Computed values

## LiLa7Ta7IO32 (P1)
r2SCANh results
magnetic moment: 0.0 μB/atom